First-principles data

| Formula | System | Method | Remark | q_IAO(Ga) in the ground state [e] |
|---|---|---|---|---|
| SiO2 on the polar faces of GaN | Ga atom (bonded to 3 N at 2.02 to 2.06 Å and 1 Si at 2.62 Å; 1.6 Å from the defect's centre; 0.3 Å into the GaN from the interface at the Ga face (0001) of GaN) at an O vacancy (charge 0; 1.2 Å into the amorphous SiO2 from the interface at the Ga face (0001) of GaN) in a stack | HSE06 | one small model of the interface | 0.51 |
| SiO2 on polar-face Al0.25Ga0.75N | Ga atom (bonded to 4 N at 1.92 to 1.95 Å; 1.4 Å into the Al0.25Ga0.75N from the interface at the N face (000-1) of Al0.25Ga0.75N) in a stack | HSE06 | one small model of the interface | 0.89 |
| amorphous HfO2 on amorphous InGa3Zn2O8 | Ga atom (bonded to 6 O at 1.89 to 2.30 Å; 2.2 Å into the amorphous InGa3Zn2O8 from the interface) in a stack | HSE06 | one small model of the interface | 1.06 |
| non-crystalline Al2O3 layer over a non-crystalline In3GaZn2O8 underlayer | Ga atom (bonded to 5 O at 1.91 to 2.12 Å; 1.0 Å into the amorphous In3GaZn2O8 from the interface) in a stack | HSE06 | one small model of the interface | 1.07 |